{"formula": "Mo4AlS8", "sg": "F-43m, No. 216", "xc": "AM05", "density of states within about 0.4 eV of the Fermi energy [states/eV per atom]": 0.529}
{"formula": "geversite (PtSb2)", "case": "ε_biax = +3% in the (001) plane", "xc": "GGA-PBE", "density of states within about 0.4 eV of the Fermi energy [states/eV per atom]": 0.266, "energy relative to the unstrained structure [meV/atom]": 28.18, "average in-plane stress (tensile positive) [GPa]": 5.936}
{"formula": "Ba3ZrNb2O9", "sg": "P-3m1, No. 164", "xc": "GGA-PBE", "density of states within about 0.4 eV of the Fermi energy [states/eV per atom]": 0.239, "polycrystalline shear modulus in the Voigt-Reuss-Hill approximation [GPa]": 87.15, "Hill-averaged Young's modulus [GPa]": 221.7, "single-crystal elastic constant C11 [GPa]": 273.6, "single-crystal elastic constant C12 [GPa]": 101.8, "single-crystal elastic constant C13 [GPa]": 110.8}
{"formula": "Fe3Co4PtNi4", "sg": "Pmm2, No. 25", "xc": "DFT-LDA", "density of states within about 0.4 eV of the Fermi energy [states/eV per atom]": 1.062, "spin polarisation in the vicinity of the Fermi level [%]": -19.80, "maximum site-projected spin moment [Bohr magnetons]": 2.623}
{"formula": "Ti5Si3", "sg": "P63/mcm, No. 193", "xc": "GGA-PBEsol", "density of states within about 0.4 eV of the Fermi energy [states/eV per atom]": 0.688}
{"formula": "Cu3S2Se", "sg": "P-6m2, No. 187", "case": "+1.2% [0001] uniaxial strain", "xc": "DFT-LDA", "density of states within about 0.4 eV of the Fermi energy [states/eV per atom]": 0.302, "energy relative to the unstrained structure [meV/atom]": 1.187, "uniaxial stress (+ tensile, − compressive) [GPa]": 1.862}
{"formula": "MoReCo2P2", "sg": "Pmn21, No. 31", "xc": "DFT-LDA", "density of states within about 0.4 eV of the Fermi energy [states/eV per atom]": 0.747}
{"formula": "NbW3SSe7", "sg": "P3m1, No. 156", "case": "+2% [1-100] uniaxial strain", "xc": "GFN1-xTB (tight binding)", "density of states within about 0.4 eV of the Fermi energy [states/eV per atom]": 0.289, "energy relative to the unstrained structure [meV/atom]": 3.268, "uniaxial stress (+ tensile, − compressive) [GPa]": 2.811}
{"formula": "CuIn5O8", "sg": "F-43m, No. 216", "case": "+1% [001] uniaxial strain", "xc": "GGA-PBEsol", "density of states within about 0.4 eV of the Fermi energy [states/eV per atom]": 0.216}
{"formula": "perovskite LaVO3", "sg": "Pnma, No. 62", "case": "without spin polarization", "xc": "GGA-PBEsol", "density of states within about 0.4 eV of the Fermi energy [states/eV per atom]": 0.672}
{"formula": "W3MoS2Te6", "sg": "Pm", "case": "at 2 GPa", "xc": "PBE+D3(BJ)", "density of states within about 0.4 eV of the Fermi energy [states/eV per atom]": 0.316}
{"formula": "Ta5MoC3N3", "sg": "Imm2, No. 44", "xc": "WC", "density of states within about 0.4 eV of the Fermi energy [states/eV per atom]": 0.264}
{"formula": "PdSe", "sg": "P42/m, No. 84", "case": "ε_biax = +3% in the (001) plane", "xc": "RPBE", "remark": "doubtful", "density of states within about 0.4 eV of the Fermi energy [states/eV per atom]": 0.270}
{"formula": "Ti4Co7Si6", "sg": "Im-3m, No. 229", "case": "in the Ti4Co7Ge6 lattice", "xc": "GGA-PBE", "density of states within about 0.4 eV of the Fermi energy [states/eV per atom]": 0.508}
{"formula": "TaMo3S8", "sg": "Imm2, No. 44", "case": "+1% [010] uniaxial strain", "xc": "GFN1-xTB (tight binding)", "density of states within about 0.4 eV of the Fermi energy [states/eV per atom]": 0.320}
{"formula": "ZrMoN2", "sg": "P3m1, No. 156", "xc": "DFT-LDA", "density of states within about 0.4 eV of the Fermi energy [states/eV per atom]": 0.423}
{"formula": "CoWP", "sg": "Pnma, No. 62", "case": "at 12 gigapascals", "xc": "DFT-LDA", "density of states within about 0.4 eV of the Fermi energy [states/eV per atom]": 0.585}
{"formula": "HfMoCo2Si2", "sg": "Pmc21", "xc": "TPSS", "density of states within about 0.4 eV of the Fermi energy [states/eV per atom]": 0.565}
{"formula": "PdNi7Ge4Si4", "sg": "Pm, No. 6", "case": "ε_biax = +0.75% in the (001) plane", "xc": "rVV10", "density of states within about 0.4 eV of the Fermi energy [states/eV per atom]": 0.326}
{"formula": "Mg5Al", "sg": "P2/m, No. 10", "xc": "GGA-PBE", "density of states within about 0.4 eV of the Fermi energy [states/eV per atom]": 0.390}
{"formula": "MoReS3Se", "sg": "P3m1, No. 156", "xc": "PBE+D3(BJ)", "density of states within about 0.4 eV of the Fermi energy [states/eV per atom]": 0.458, "spin polarisation in the vicinity of the Fermi level [%]": 8.99, "maximum site-projected spin moment [Bohr magnetons]": 0.390}
{"formula": "WAsBr", "sg": "P-3m1, No. 164", "xc": "PBE+D3(BJ)", "density of states within about 0.4 eV of the Fermi energy [states/eV per atom]": 0.206, "energy relative to the P63mc ordering [meV/atom]": 16.89}
{"formula": "Co3NiSiGe", "sg": "Pm, No. 6", "case": "ε_biax = +3% in the (010) plane", "xc": "GGA-PBE", "density of states within about 0.4 eV of the Fermi energy [states/eV per atom]": 0.889, "spin polarisation in the vicinity of the Fermi level [%]": -31.14, "maximum site-projected spin moment [Bohr magnetons]": 0.806, "energy relative to the unstrained structure [meV/atom]": 16.60, "average in-plane stress (tensile positive) [GPa]": 7.387}
{"formula": "HfMoN2", "sg": "P-6, No. 174", "xc": "PW91", "density of states within about 0.4 eV of the Fermi energy [states/eV per atom]": 0.210}